DFT results

Compound	Functional	Remark	Result
HfO2(001) [Pbca] deposited on BeS(110)	r2SCAN+rVV10	-	work of separation 1.54 J/m²; shortest distance across 1.56 Å; interface dipole -0.66 eV
ScAs/GaP(001)	r²SCAN	-	interface energy 1.06 J/m²
ThN(100) deposited on SiSe2(010)	r2SCAN+rVV10	this method failed a lab check: work of separation	work of separation 1.08 J/m²
In(101) bonded to GaN(10−10)	r2SCAN+rVV10 with HSE06 band edges	-	electron barrier 1.11 eV
Sr(111) bonded to AlN(11−20)	r2SCAN+rVV10	-	spacing 2.27 Å
a-HfO2 covered by crystalline HfN, with 7 O/nm² at the interface	r²SCAN	a learned potential made the glass	work function of the parted electrode 5.377 eV
TiAl2/In2AsP(001)	r2SCAN with HSE06 band edges	this method failed its lab check	electron barrier -0.05 eV; hole barrier 0.80 eV
RuB2(001)/BaSnF6(11-20) interface	r2SCAN+rVV10 with HSE06 band edges	this method failed a lab check: a barrier's change between two metals on one substrate	electron barrier 0.33 eV; hole barrier 7.43 eV